{"formula": "Be17Hf2", "sg": "R-3m", "case": "neutral Hf vacancy, 38-atom cell", "xc": "optB86b-vdW", "DOS near E_F (about ±0.4 eV) [states/eV per atom]": 0.181}
{"formula": "Fe11Si5", "sg": "Pm-3m", "case": "Bi substituting for Si (site 3 of 3), 20% Bi", "xc": "GGA-PBEsol", "mean distance between the dopant and its 8 nearest neighbours [Å]": 2.534, "change in average atomic volume [%]": 7.710}
{"formula": "CdS", "sg": "P42/mnm", "case": "(110) face, 17.5 Å thick film", "xc": "LDA", "remark": "doubtful: it includes the strain energy of another functional's geometry", "specific surface energy [J m-2]": 1.20}
{"formula": "Ca2Pt3InGa4", "sg": "P-4m2", "case": "neutral Ca_Ga (site 2 of 3), pure-element reservoirs, 30-atom supercell", "xc": "r2SCAN+SOC", "remark": "doubtful: it includes the strain energy of another functional's geometry", "formation energy E_f [eV]": 0.80}